Simulation summary

Zn3CaO4 (space group Cm) / SevenNet-l3i5 (machine-learned potential) / volume 13.7 Å³/atom
SnMo2TiS8 (space group C2/m), +0.75% uniaxial strain along [100] / DFT-PBEsol / volume 19.6 Å³/atom
ScInGaN3 (space group Imm2), -1.2% biaxial strain in the (001) plane / PET-OMat-S (machine-learned potential) / volume 14.0 Å³/atom
Li5Sb (space group R32), -0.8% biaxial strain in the (0001) plane / PET-MAD-S 1.6 (machine-learned potential) / volume 18.0 Å³/atom